DFT results

AlN(10-10) slab with 3.2 HF per nm² adsorbed on its originally bare surface, surface unit cell of 0.93 nm² by r2SCAN+rVV10 => E_vac(modified) − E_vac(unmodified), each relative to the potential deep in the slab 1.24 eV
initially bare α-Al2O3(0001), after replacing 5.1 O per nm² by 2 F each, 1.37 nm² cell by rev-vdW-DF2//r2SCAN+rVV10 => E_vac(modified) − E_vac(unmodified), each relative to the potential deep in the slab 1.64 eV
initially clean Si(100)-p(2×2) with buckled dimers after adsorption of 3.4 Cl atoms per nm², surface unit cell of 1.18 nm² by HSE06//r2SCAN+rVV10 (remark: r2SCAN+rVV10 missed its lab check on level shifts) => E_vac(modified) − E_vac(unmodified), each relative to the potential deep in the slab 0.50 eV
hydroxylated (-111) surface of monoclinic HfO2 (2.3 μ1-OH and 2.3 bridging OH per nm²) with 3.1 HCl per nm² adsorbed, surface unit cell of 1.31 nm² by r2SCAN+rVV10 (remark: a rebuilt layer, which a real surface needn't reach) => E_vac(modified) − E_vac(unmodified), each relative to the potential deep in the slab 0.57 eV
hydroxylated anatase TiO2(001), with 4.7 terminal OH per nm², after replacing 0.8 OH per nm² by Cl, surface unit cell of 1.28 nm² by r2SCAN+rVV10 (remark: a rebuilt layer, which a real surface needn't reach) => E_vac(modified) − E_vac(unmodified), each relative to the potential deep in the slab 0.29 eV
F-terminated α-cristobalite SiO2(101) surface (4.9 F/nm²) after adsorption of 0.6 HF molecules per nm², surface unit cell of 1.63 nm² by HSE06//r2SCAN+rVV10 (remark: a rebuilt layer, which a real surface needn't reach) => E_vac(modified) − E_vac(unmodified), each relative to the potential deep in the slab -0.24 eV
HCl/β-Ga2O3(010) (reconstructed, initially bare, HCl coverage 2.9 nm⁻²), surface unit cell of 1.37 nm² by r2SCAN+rVV10 => E_vac(modified) − E_vac(unmodified), each relative to the potential deep in the slab -0.02 eV
(0001) surface of β-Si3N4 carrying 6.0 fluorine atoms and 6.0 NH groups per nm², following HF adsorption to a coverage of 1.3 nm⁻², surface unit cell of 1.50 nm² by rev-vdW-DF2//r2SCAN+rVV10 (remark: a rebuilt layer, which a real surface needn't reach) => E_vac(modified) − E_vac(unmodified), each relative to the potential deep in the slab 0.07 eV